CuAlTe2 [I-42d] / r²SCAN / total magnetic moment per atom 0.00 μB/atom